First-principles data

formula	symmetry	system	method	remark	result	lab value
RhGe	Pnma	(001) surface, 6.5 Å film	PET-OMAD-S (machine-learned potential)	-	specific surface energy 1.7 J m-2	-
Pd3Ni5Ge4	Pm	Zn(Pd) center (site 1 of 3), 1 in 6	r2SCAN+SOC	doubtful: it includes the strain energy of another functional's geometry	ΔE_sub 0.7 eV	-
Y4AuAl3	P4/mmm	Y(i)× center, 32-atom cell	HISS	doubtful	near-Fermi-level density of states (DOS, window half-width ≈ 0.4 eV) 0.476 states/eV per atom	-
Sc3Zr	P-6m2	(11-20) face, 4.9 Å film	r2SCAN meta-GGA	-	⟨d_NN⟩ 3.045 Å; slab thickness d between the centres of the outermost atoms 3.177 Å; closest atom–atom distance 2.985 Å	-
Pd3Ni3GeSi2	P31m	Sb(Si) center, 1 in 6	WC	doubtful: it includes the strain energy of another functional's geometry	ΔE_sub 1.2 eV	-
MnSnSe4	P2/m	sheet, 2 layers	PBEsol+SOC	-	net spin moment 0.5 Bohr magnetons per atom	-
12H polytype of cadmium iodide	P-3m1	2D sheet, 1 layer	r2SCAN+D3(BJ)	-	ionization potential 6.6 eV	-
Sr2Bi3	Pnna	V(Bi)× center (10-fold site), 40-atom cell	r2SCAN meta-GGA	-	near-Fermi-level density of states (DOS, window half-width ≈ 0.4 eV) 0.327 states/eV per atom	-
Zr2PtGe	P21/m	(010) face, 5.9 Å film	DFT (PBEsol)	-	near-Fermi-level density of states (DOS, window half-width ≈ 0.2 eV) 0.948 states/eV per atom	-
gadolinium oxychloride	P4/nmm	(100) face, 9.7 Å film	DFT (PBEsol)	-	⟨d_NN⟩ 2.443 Å; slab thickness d between the centres of the outermost atoms 7.883 Å; closest atom–atom distance 2.152 Å	-
ordered ZnS0.2Te0.8	Imm2	(100) face, 8.4 Å film	HSE06 hybrid DFT	-	⟨d_NN⟩ 2.493 Å; slab thickness d between the centres of the outermost atoms 6.945 Å; closest atom–atom distance 2.282 Å	-
Ti4Rh5Al	P4/mmm	-	N12	doubtful: it includes the strain energy of another functional's geometry	ΔH_f -0.8 eV atom⁻¹	-
NaCl-type plutonium monoantimonide	-	-	HSE12	-	near-Fermi-level density of states (DOS, window half-width ≈ 0.2 eV) 1.115 states/eV per atom; degree of spin polarisation around E_F 86.78 %; highest spin moment of any atom 5.026 Bohr magnetons	ordered moment 0.75 μB (NaCl type, for Pu, ferromagnetic phase)
Si2CGe	C2	-	DFT (PBEsol)	-	near-Fermi-level density of states (DOS, window half-width ≈ 0.4 eV) 0.098 states/eV per atom	-
RhPd	P3m1	(11-20) face, 9.5 Å film	optB88-vdW	-	near-Fermi-level density of states (DOS, window half-width ≈ 0.2 eV) 1.796 states/eV per atom	-
HfNb2P	Cmcm	(010) surface, 9.8 Å film	HSE06 hybrid DFT	doubtful: it includes the strain energy of another functional's geometry	specific surface energy 2.5 J m-2	-
MnPt2Zn8	Immm	-	SOGGA	not the ground state	net spin moment 0.3 Bohr magnetons per atom	-
ScNi2Zn	P4/mmm	-	TM	doubtful: it includes the strain energy of another functional's geometry	ΔH_f -0.3 eV atom⁻¹	-
Hf5Ge4	P63/mcm	neutral Ge vacancy (8-fold site), 36-atom cell	DFT (PBEsol)	-	near-Fermi-level density of states (DOS, window half-width ≈ 0.4 eV) 0.481 states/eV per atom	-
Pd5AuIn3	P63/mcm	-	DFT-LDA	-	near-Fermi-level density of states (DOS, window half-width ≈ 0.4 eV) 0.356 states/eV per atom	-
KNa2VSe4	-	(100) film, about 11 Å thick (on the ordered crystal's own axes)	DFT (PBEsol)	-	ionization potential 5.6 eV	-
Ni4Ag3	I4/mmm	-	r2SCAN meta-GGA	-	atomic volume 13 Å³/atom	-
MnCoFe2Pt4Pd2Ni2	Pm	-	DFT-LDA	-	net spin moment 1.1 Bohr magnetons per atom	-
4H(b)-tantalum diselenide	-	Sc(Ta) center (site 1 of 2), 1 in 16	rVV10	doubtful: the cells may differ in a second way, such as a distortion that only some of them made, so their differences needn't come from the stated change	ΔE_sub -2.0 eV	-
SrMg2InGe	I4mm	(100) surface, 4.5 Å film	r2SCAN meta-GGA	-	near-Fermi-level density of states (DOS, window half-width ≈ 0.2 eV) 0.533 states/eV per atom	-
Mg4In2N	I41/amd	-	DFT (PBEsol)	-	near-Fermi-level density of states (DOS, window half-width ≈ 0.4 eV) 0.177 states/eV per atom	-
TiPt2Se3Te3	P3m1	neutral Ti-on-Te antisite (site 3 of 3), 36-atom cell	r2SCAN+D3(BJ)-ATM	-	near-Fermi-level density of states (DOS, window half-width ≈ 0.4 eV) 0.439 states/eV per atom; degree of spin polarisation around E_F 27.59 %; total spin moment per cell 0.899 Bohr magnetons; highest spin moment of any atom 0.300 Bohr magnetons	-
YZr4N4	I4/m	(001) face, 9.1 Å film	HSE06 hybrid DFT	-	calculated bandgap energy 0.0 eV	-
Bi2S3O12	C2/c	Nb(S) center (site 1 of 2), 1 in 6	DFT (PBEsol)	-	ΔE_sub -1.3 eV	-
Hf2FeCo4Ni2	C2	-	DFT (PBEsol)	-	atomic volume 12 Å³/atom	-
BaRh3Ge2	P6/mmm	Al(Ge) center, 1 in 12	DFT (PBEsol)	-	near-Fermi-level density of states (DOS, window half-width ≈ 0.4 eV) 0.378 states/eV per atom	-
gallium vanadate	C2/m	-	HSE06 hybrid DFT	-	ΔH_f -2.2 eV atom⁻¹	-